{"compound": "BaTi6O13", "space_group": "P-1", "method": "the study of doping limits (r2SCAN, against HSE06's band edges)", "n-type doping limit below the conduction-band bottom [eV]": 0.13, "p-type doping limit above the valence-band top [eV]": 1.80}
{"compound": "Pd2Al", "space_group": "Cmmm", "method": "DFT-r2SCAN", "energy of formation [eV/atom]": -0.73}
{"compound": "B2 TiCo", "method": "OFR2", "largest atomic moment [μB]": 1.15, "magnetisation [T]": 0.39, "size of the spin polarisation at Fermi level [%]": 67, "lead of parallel spins over the best other order [meV per magnetic atom]": 48}
{"compound": "ZnMnGeO4", "space_group": "Pnma", "method": "r2SCANh", "energy of formation [eV/atom]": -1.86}
{"compound": "Hf4N5", "space_group": "I4/m", "method": "DFT-r2SCAN", "density [g/cm³]": 11.55, "energy above competing phases [meV/atom]": 33, "cohesive energy [eV/atom]": 7.39, "states at Fermi level [per eV per atom]": 0.16}
{"compound": "GaTe (gallium(II) telluride)", "space_group": "R-3m", "method": "DFT-HSE06", "theoretical band gap [eV]": 0.63, "experiment": "GaTe (C2/m): band gap 1.66 eV (298 K)"}
{"compound": "Sr2PdSn6", "space_group": "Cmce", "method": "DFT-PBEsol", "density [g/cm³]": 6.64, "energy above competing phases [meV/atom]": 22, "states at Fermi level [per eV per atom]": 0.33}
{"compound": "Zr2Cu2Si3", "space_group": "P4/nmm", "system": "(111)-oriented surface", "method": "DFT-r2SCAN", "work function [eV]": 4.18}